Simulation summary

When Ca substituting for Zr in BaZrO3 (I4/mcm) (1 in 8) is calculated with r²SCAN, the net spin moment of the cell is 1.996 μB and the largest spin moment on one atom is 0.214 μB.
When a Ni dopant on a Co site (Ni(Co)) in rhombohedral Cr₂CoGaO₆ (R3, rhombohedral) (with 25% nickel) is calculated with TASK, the net spin moment of the cell is 36.95 μB and the largest spin moment on one atom is 3.162 μB.
We ran r²SCAN on a Cl dopant on a F site (Cl(F)) (site 3 of 4) in monoclinic NaVF₄ (P2₁/c, monoclinic) (1 out of 32) and found that its net spin moment of the cell is 16 μB and its largest spin moment on one atom is 1.632 μB.
We ran DD-RSH-CAM on the neutral Rb vacancy (V(Rb)) in monoclinic CsRbK₂Cl₄ (P2/m, monoclinic) (periodic cell with 32 atoms) and found that its net spin moment of the cell is 1 μB and its largest spin moment on one atom is 0.248 μB.